Calculated properties

Rb6HgBr8 (R-3) was studied in r²SCAN+rVV10, where its formation enthalpy equals -1.68 eV per atom.

InGa3Sn3 (P6_3/m) was studied in DFT-r2SCAN, where its shortest Ga–Ga bond length equals 2.87 Å, its nearest-neighbour Ga–Sn distance equals 3.02 Å and its nearest-neighbour In–Sn distance equals 3.23 Å.

Within r²SCAN+rVV10, HgBiAs (Cmcm) is found to have a mercury 5d occupation number per atom of 9.9, an occupied Hg 5d band center relative to the Fermi level of -7.27 eV, a bismuth 6s occupation number per atom of 1.9, an occupied Bi 6s band center relative to the Fermi level of -11.04 eV, a bismuth 6p occupation number per atom of 2.9 and an occupied Bi 6p band center relative to the Fermi level of -3.50 eV.

Within DFT-r2SCAN, LaYPdCu (Amm2) is found to have a G-modulus of 19.8 GPa, a Young's modulus E of 54.2 GPa, a Poisson's coefficient ν of 0.37, a theoretical density of 6.96 g/cm³, a bulk modulus of 68.2 GPa and a universal elastic anisotropy index of 0.22.

Sr2MgNi3As4 (P-4m2) was studied in DFT-r2SCAN, where its Mg quadrupolar coupling magnitude equals 0.244 MHz and its highest pure quadrupole resonance frequency of magnesium equals 0.073 MHz.

Sc3SnB (Pm-3m) was studied in DFT-r2SCAN, where its avg. Bader charge (Sc) equals 1.52 e, its avg. Bader charge (Sn) equals -2.08 e and its avg. Bader charge (B) equals -2.48 e.

Within DFT-r2SCAN, La2PdCu5 (Cmcm) is found to have a principal EFG component Vzz at the Pd site of 10.7 ×10²¹ V/m², a palladium electric field gradient (EFG) asymmetry parameter of 0.34, a Pd quadrupolar coupling magnitude of 170 MHz and a highest pure quadrupole resonance frequency of palladium of 49.9 MHz.

Within DFT-r2SCAN, Ti4PTe5 (C2/m) is found to have an imaginary dielectric function ε2 (interband only) at 0.5 eV of 26, an imaginary dielectric function ε2 (interband only) at 0.75 eV of 19, an imaginary dielectric function ε2 (interband only) at 1 eV of 22, an imaginary dielectric function ε2 (interband only) at 1.25 eV of 28, an imaginary dielectric function ε2 (interband only) at 1.5 eV of 20 and an imaginary dielectric function ε2 (interband only) at 2 eV of 12.

TiRh2Cd (P4/mmm) was studied in DFT-r2SCAN, where its ε1 at 633 nm equals 1.3 and its imaginary dielectric function ε2(633 nm) equals 24.

Within DFT-r2SCAN, Y6RuSn2 (P-62m) is found to have a maximum ρλ over the transport axes of 75.4 ×10⁻¹⁶ Ω m² and a transport spin polarization of 4 %.

Within r²SCAN+U, CaMn16O32 (Pm) is found to have an E_above_hull of 13 meV/atom and a theoretical density of 4.38 g/cm³.

Fr2ZrTe3O12 (R-3m) was studied in DFT-r2SCAN, where its CBM effective mass equals 0.49 m₀.

Sr2HfPt4Ga3 (P-4m2) was studied in DFT-r2SCAN, where its formation enthalpy equals -0.94 eV per atom.

C8H8S4 (P2_1/c) was studied in r²SCAN with spin–orbit coupling, where its spin-splitting energy ΔE (VB) equals 0.00 meV, its valence-band spin-splitting constant equals 0.00 eV Å, its spin-orbit-induced spin splitting in the conduction band equals 0.00 meV and its CB spin-splitting coefficient α equals 0.00 eV Å.

InSnO2 (R-3m) was studied in DFT-r2SCAN, where its imaginary dielectric function ε2 (interband only) at 0.5 eV equals 7.4, its imaginary dielectric function ε2 (interband only) at 0.75 eV equals 7.6, its imaginary dielectric function ε2 (interband only) at 1 eV equals 8.1, its imaginary dielectric function ε2 (interband only) at 1.25 eV equals 4.1, its imaginary dielectric function ε2 (interband only) at 1.5 eV equals 1.8 and its imaginary dielectric function ε2 (interband only) at 2 eV equals 0.98.

Within DFT-r2SCAN, Ni3Sb2Te2 (C2/m) is found to have a G-modulus of 43.6 GPa, a Young's modulus E of 113 GPa, a Poisson's coefficient ν of 0.29, a theoretical density of 8.14 g/cm³, a bulk modulus of 89.2 GPa and a universal elastic anisotropy index of 0.14.

HfTiSbAs (P-3m1) was studied in DFT-r2SCAN, where its maximum ρλ over the transport axes equals 50.0 ×10⁻¹⁶ Ω m².

Within r²SCAN+U+rVV10, C3H7NNiO7 (P2_12_12_1) is found to have an electron density-of-states effective mass of 7.8 m₀, a Nc at room temperature of 5.5e+20 cm⁻³, a splitting between the lowest CB and the next like-spin CB of 0.00 eV, a hole effective mass of 20 m₀, an effective hole mass for density of states calculations of 14 m₀ and an effective density of states at the valence band edge at room temperature of 1.3e+21 cm⁻³.

Within r²SCAN+rVV10, BaIrSb2 (R-3m) is found to have an interband ε2 averaged over 800–2500 nm of 14.

Within DFT-r2SCAN, Rb2CdO2 (Pbcn) is found to have a bulk modulus of 43 GPa.

SrPd2PtAs (P4/nmm) was studied in DFT-r2SCAN, where its volume per atom equals 19.6 A^3/atom.

Within r²SCAN+rVV10, Sc7CBr12 (R3) is found to have an in-plane (ab) electron effective mass of 12 m₀ and an electron effective mass along c of 8.5 m₀.

Within DFT-r2SCAN, Ta2O2(SO4)3 (Pna2_1) is found to have a CBM effective mass of 5.70 m₀.

Within DFT-r2SCAN, Ca3Ni2Ge2 (Pbcm) is found to have a calculated E_gap of 0.00 eV.

Mg3AgAu12 (P4/mmm) was studied in DFT-r2SCAN, where its silver 4d occupation number per atom equals 9.9, its occupied Ag 4d band center relative to the Fermi level equals -4.58 eV, its gold 5d occupation number per atom equals 9.8 and its occupied Au 5d band center relative to the Fermi level equals -4.70 eV.

Within r²SCAN+rVV10, KAs2F7 (P2_1/c) is found to have a principal EFG component Vzz at the K site of -1.34 ×10²¹ V/m², a potassium electric field gradient (EFG) asymmetry parameter of 0.99, a K quadrupolar coupling magnitude of 1.96 MHz and a highest pure quadrupole resonance frequency of potassium of 1.13 MHz.

TaPd6Au5 (Cmmm) was studied in DFT-r2SCAN, where its L* equals 84, its redness (a*) equals -2, its CIELAB yellow-blue coordinate b* equals 3 and its chroma (C*ab) equals 4.

Ti2VAl (Fm-3m) was studied in r²SCAN with spin–orbit coupling, where its μ₀M_spin equals 0.32 T.

K3SiTe3 (C2/m) was studied in r²SCAN+rVV10, where its elastic tensor component C44 equals 13.8 GPa, its elastic tensor component C55 equals 13.8 GPa, its elastic tensor component C66 equals 6.4 GPa, its elastic tensor component C15 equals 4.2 GPa, its elastic tensor component C25 equals -0.3 GPa and its elastic tensor component C35 equals 2.6 GPa.

Within DFT-HSE06, BaRhSiN (P4/nmm) is found to have a calculated E_gap of 0.00 eV.

Within DFT-r2SCAN, Ag3Cd2RuO6 (C2/m) is found to have a maximum integrated spin magnetization within an atomic sphere of 1.59 Bohr magnetons.

Within DFT-r2SCAN, Cs2In2As2O7 (Imm2) is found to have an energy separation between the two highest valence bands of 0.07 eV.